When a Si dangling bond (backed by two Si and one O) with added OH (charge 0; 0.2 Å into the amorphous SiO2 from the Si/SiO2 interface at the channel's upper face; nearest its centre are O at 0.5 Å, H at 1.0 Å and Si at 1.3 Å) in a stack of film of HfO2 on SiO2-covered Si(001) is calculated with PBEsol on HSE06 geometries (remark: atoms' shifts narrowly missed their lab check; one small model of the interface), the O 1s ΔBE due to the defect (initial state, single atom, r = 3.7 Å from the defect centre) is 0.08 eV, the Si 2p ΔBE due to the defect (initial state, single atom, r = 3.9 Å from the defect centre) is -0.02 eV, the defect-induced chemical shift of the silicon 2p binding energy (initial state, one atom, lower-valued of 2 environments at 4.0 Å from the defect centre) is -0.01 eV, the initial-state contribution to the defect-induced Si 2p binding-energy shift ΔEB of an individual atom 4.0 Å from the defect center (algebraically higher of 2 distinct shifts at that distance) is 0.07 eV, the Si 2p ΔBE due to the defect (initial state, single atom, r = 4.1 Å from the defect centre) is 0.06 eV and the Si 2p ΔBE due to the defect (initial state, single atom, r = 4.7 Å from the defect centre) is -0.01 eV.

When interstitial C (charge +2; 1.0 Å into the amorphous SiO2 from the interface at the C face (000-1) of 4H-SiC; nearest its centre are C at 0.0 Å, O at 1.3 Å and C at 1.4 Å) in a stack of SiO2 on the polar planes of SiC (4H polytype, model 3) is calculated with PBEsol on HSE06 geometries (remark: atoms' shifts narrowly missed their lab check; one small model of the interface; atoms move off their sites; a lower structure may be missing), the O 1s ΔBE due to the defect (initial state, single atom, r = 1.3 Å from the defect centre) is 2.81 eV, the C 1s ΔBE due to the defect (initial state, single atom, r = 1.4 Å from the defect centre) is 2.14 eV, the Si 2p ΔBE due to the defect (initial state, single atom, r = 1.9 Å from the defect centre) is 2.18 eV, the O 1s ΔBE due to the defect (initial state, single atom, r = 2.7 Å from the defect centre) is 1.33 eV, the defect-induced chemical shift of the silicon 2p binding energy (initial state, one atom, lower-valued of 2 environments at 2.8 Å from the defect centre) is 1.02 eV and the initial-state contribution to the defect-induced Si 2p binding-energy shift ΔEB of an individual atom 2.8 Å from the defect center (algebraically higher of 2 distinct shifts at that distance) is 1.14 eV.

We ran PBEsol on HSE06 geometries on an O vacancy (charge +2; 4.1 Å into the amorphous InGa3Zn2O8 from the interface; nearest its centre are O at 2.3 Å, In at 2.3 Å and In at 2.4 Å) in a stack of amorphous HfO2 film on amorphous InGa3Zn2O8 (remark: atoms' shifts narrowly missed their lab check; one small model of the interface; includes a wider rearrangement of the stack; atoms move off their sites) and found that its O 1s ΔBE due to the defect (initial state, single atom, r = 2.3 Å from the defect centre) is 1.09 eV, its In 3d ΔBE due to the defect (initial state, single atom, r = 2.3 Å from the defect centre) is 0.99 eV, its In 3d ΔBE due to the defect (initial state, single atom, r = 2.4 Å from the defect centre) is 0.50 eV, its Ga 2p ΔBE due to the defect (initial state, single atom, r = 2.5 Å from the defect centre) is 0.72 eV, its defect-induced chemical shift of the oxygen 1s binding energy (initial state, one atom, lower-valued of 2 environments at 2.5 Å from the defect centre) is 0.25 eV and its initial-state contribution to the defect-induced O 1s binding-energy shift ΔEB of an individual atom 2.5 Å from the defect center (algebraically higher of 2 distinct shifts at that distance) is 1.16 eV.

When an O vacancy (charge +2; 2.0 Å into the amorphous Al2O3 from the interface; nearest its centre are In at 2.5 Å, Al at 2.5 Å and O at 2.5 Å) in a stack of amorphous Al2O3 film on amorphous InGaZnO4 is calculated with PBEsol on HSE06 geometries (remark: atoms' shifts narrowly missed their lab check; one small model of the interface; includes a wider rearrangement of the stack), the initial-state contribution to the defect-induced O 1s binding-energy shift ΔEB of an individual atom 2.8 Å from the defect center (algebraically higher of 2 distinct shifts at that distance) is 0.65 eV, the O 1s ΔBE due to the defect (initial state, single atom, r = 2.9 Å from the defect centre) is 0.44 eV, the Al 2p ΔBE due to the defect (initial state, single atom, r = 3.0 Å from the defect centre) is 0.59 eV, the O 1s ΔBE due to the defect (initial state, single atom, r = 3.0 Å from the defect centre) is 0.37 eV, the defect-induced ΔEB(O 1s) (initial state, one atom 3.1 Å from the defect center, 3rd highest of 3 distinct values there) is 0.26 eV and the initial-state O 1s core-electron binding energy shift (ΔCEBE) induced by the defect on one atom lying 3.1 Å from its centre, the 2nd of 3 classes at that radius from highest to lowest value is 0.44 eV.

When a Ga vacancy with added H (charge -2; 2.9 Å into the amorphous InGaZnO4 from the interface; nearest its centre are H at 0.7 Å, O at 1.3 Å and O at 1.7 Å) in a stack of amorphous SiO2 on amorphous InGaZnO4 is calculated with PBEsol on HSE06 geometries (remark: atoms' shifts narrowly missed their lab check; one small model of the interface; includes a wider rearrangement of the stack), the O 1s ΔBE due to the defect (initial state, single atom, r = 3.4 Å from the defect centre) is -0.61 eV, the defect-induced chemical shift of the oxygen 1s binding energy (initial state, one atom, lower-valued of 2 environments at 3.5 Å from the defect centre) is -0.46 eV, the initial-state contribution to the defect-induced O 1s binding-energy shift ΔEB of an individual atom 3.5 Å from the defect center (algebraically higher of 2 distinct shifts at that distance) is -0.28 eV, the O 1s ΔBE due to the defect (initial state, single atom, r = 3.6 Å from the defect centre) is -0.47 eV, the Ga 2p ΔBE due to the defect (initial state, single atom, r = 3.8 Å from the defect centre) is -0.43 eV and the Ga 2p ΔBE due to the defect (initial state, single atom, r = 3.9 Å from the defect centre) is -0.79 eV.

We ran PBEsol on HSE06 geometries on a Ge dangling bond (backed by two Si and one Ge) (charge +1; 1.7 Å into the Si0.5Ge0.5 from the interface; nearest its centre are Ge at 0.0 Å, Si at 2.4 Å and Ge at 2.4 Å) in a stack of relaxed-Si0.5Ge0.5(001)/SiO2 heterostructure (remark: atoms' shifts narrowly missed their lab check; one small model of the interface; the alloy is an ordered stand-in) and found that its O 1s ΔBE due to the defect (initial state, single atom, r = 3.2 Å from the defect centre) is 0.38 eV, its Si 2p ΔBE due to the defect (initial state, single atom, r = 3.2 Å from the defect centre) is 0.50 eV, its mean defect-induced chemical shift of the silicon 2p binding energy (initial state, 2 atoms at 3.7 Å from the defect centre) is 0.32 eV, its O 1s ΔBE due to the defect (initial state, single atom, r = 3.7 Å from the defect centre) is 0.22 eV, its Ge 2p ΔBE due to the defect (initial state, single atom, r = 3.8 Å from the defect centre) is 0.33 eV and its Si 2p ΔBE due to the defect (initial state, single atom, r = 3.8 Å from the defect centre) is 0.36 eV.

We ran PBEsol on HSE06 geometries on an O dangling bond (backed by one Si) (charge -1; 5.8 Å into the amorphous SiO2 from the interface; nearest its centre are O at 0.0 Å, Si at 1.6 Å and Si at 1.8 Å) in a stack of Si(110) with an overlayer of SiO2 (remark: atoms' shifts narrowly missed their lab check; one small model of the interface; atoms move off their sites) and found that its O 1s ΔBE due to the defect (initial state, single atom, r = 0.0 Å from the defect centre) is -1.93 eV, its Si 2p ΔBE due to the defect (initial state, single atom, r = 1.6 Å from the defect centre) is -0.94 eV, its Si 2p ΔBE due to the defect (initial state, single atom, r = 1.8 Å from the defect centre) is -0.88 eV, its O 1s ΔBE due to the defect (initial state, single atom, r = 2.4 Å from the defect centre) is -1.53 eV, its defect-induced chemical shift of the oxygen 1s binding energy (initial state, one atom, lower-valued of 2 environments at 2.5 Å from the defect centre) is -1.57 eV and its initial-state contribution to the defect-induced O 1s binding-energy shift ΔEB of an individual atom 2.5 Å from the defect center (algebraically higher of 2 distinct shifts at that distance) is -1.39 eV.

When an O vacancy with added 2 H (charge +2; 0.1 Å into the amorphous Al2O3 from the interface; nearest its centre are H at 0.9 Å, H at 1.3 Å and Zn at 2.0 Å) in a stack of amorphous Al2O3 on amorphous InGaZn4O7 is calculated with PBEsol on HSE06 geometries (remark: atoms' shifts narrowly missed their lab check; one small model of the interface; includes a wider rearrangement of the stack; atoms move off their sites), the mean defect-induced chemical shift of the oxygen 1s binding energy (initial state, 2 atoms at 3.2 Å from the defect centre) is 0.33 eV, the mean defect-induced chemical shift of the oxygen 1s binding energy (initial state, 2 atoms at 3.4 Å from the defect centre) is 0.24 eV, the Zn 2p ΔBE due to the defect (initial state, single atom, r = 3.5 Å from the defect centre) is 0.27 eV, the Al 2p ΔBE due to the defect (initial state, single atom, r = 3.5 Å from the defect centre) is 0.41 eV, the defect-induced chemical shift of the oxygen 1s binding energy (initial state, one atom, lower-valued of 2 environments at 3.6 Å from the defect centre) is 0.18 eV and the initial-state contribution to the defect-induced O 1s binding-energy shift ΔEB of an individual atom 3.6 Å from the defect center (algebraically higher of 2 distinct shifts at that distance) is 0.60 eV.

We ran PBEsol on HSE06 geometries on an O vacancy (charge +1; spin moment 1 μB; 1.7 Å into the amorphous ZrO2 from the interface; nearest its centre are O at 1.4 Å, Al at 1.6 Å and O at 1.7 Å) in a stack of amorphous ZrO2 film on amorphous Al2O3 (remark: atoms' shifts narrowly missed their lab check; one small model of the interface; includes a wider rearrangement of the stack; the carrier is trapped on other atoms nearby) and found that its O 1s ΔBE due to the defect (initial state, single atom, r = 1.4 Å from the defect centre) is 0.19 eV, its Al 2p ΔBE due to the defect (initial state, single atom, r = 1.6 Å from the defect centre) is -0.08 eV, its O 1s ΔBE due to the defect (initial state, single atom, r = 1.7 Å from the defect centre) is -0.05 eV, its Zr 3d ΔBE due to the defect (initial state, single atom, r = 2.4 Å from the defect centre) is -0.06 eV, its O 1s ΔBE due to the defect (initial state, single atom, r = 2.6 Å from the defect centre) is 0.07 eV and its O 1s ΔBE due to the defect (initial state, single atom, r = 2.8 Å from the defect centre) is 0.28 eV.

We ran PBEsol on HSE06 geometries on an O vacancy (charge 0; 0.5 Å into the amorphous Al2O3 from the interface; nearest its centre are Al at 1.6 Å, Hf at 1.8 Å and O at 2.2 Å) in a stack of amorphous HfO2 on amorphous Al2O3 (remark: atoms' shifts narrowly missed their lab check; one small model of the interface) and found that its O 1s ΔBE due to the defect (initial state, single atom, r = 3.4 Å from the defect centre) is -0.07 eV, its mean defect-induced chemical shift of the oxygen 1s binding energy (initial state, 2 atoms at 3.5 Å from the defect centre) is -0.04 eV, its Hf 4f ΔBE due to the defect (initial state, single atom, r = 3.6 Å from the defect centre) is -0.08 eV and its O 1s ΔBE due to the defect (initial state, single atom, r = 3.6 Å from the defect centre) is -0.25 eV.

When a Si dangling bond (backed by two Si and one Ge) (charge -1; 0.1 Å into the Si0.75Ge0.25 from the Si0.75Ge0.25/SiO2 interface at the channel's upper face; nearest its centre are Si at 0.0 Å, Si at 2.4 Å and Si at 2.4 Å) in a stack of HfO2/SiO2 on Si0.75Ge0.25(001) pseudomorphically strained to Si is calculated with PBEsol on HSE06 geometries (remark: atoms' shifts narrowly missed their lab check; one small model of the interface; the alloy is an ordered stand-in), the defect-induced chemical shift of the oxygen 1s binding energy (initial state, one atom, lower-valued of 2 environments at 4.3 Å from the defect centre) is -0.28 eV, the initial-state contribution to the defect-induced O 1s binding-energy shift ΔEB of an individual atom 4.3 Å from the defect center (algebraically higher of 2 distinct shifts at that distance) is -0.20 eV and the mean defect-induced chemical shift of the silicon 2p binding energy (initial state, 2 atoms at 4.3 Å from the defect centre) is -0.27 eV.

We ran PBEsol on HSE06 geometries on an O vacancy (charge +1; spin moment 1 μB; 5.5 Å into the amorphous HfO2 from the interface; nearest its centre are Hf at 2.1 Å, Hf at 2.2 Å and O at 2.2 Å) in a stack of amorphous HfO2 on amorphous SiO2 (remark: atoms' shifts narrowly missed their lab check; one small model of the interface) and found that its O 1s ΔBE due to the defect (initial state, single atom, r = 2.7 Å from the defect centre) is 0.24 eV, its defect-induced chemical shift of the oxygen 1s binding energy (initial state, one atom, lower-valued of 2 environments at 2.9 Å from the defect centre) is 0.14 eV, its initial-state contribution to the defect-induced O 1s binding-energy shift ΔEB of an individual atom 2.9 Å from the defect center (algebraically higher of 2 distinct shifts at that distance) is 0.34 eV, its O 1s ΔBE due to the defect (initial state, single atom, r = 3.0 Å from the defect centre) is 0.11 eV, its mean defect-induced chemical shift of the oxygen 1s binding energy (initial state, 2 atoms at 3.1 Å from the defect centre) is 0.18 eV and its O 1s ΔBE due to the defect (initial state, single atom, r = 3.5 Å from the defect centre) is 0.08 eV.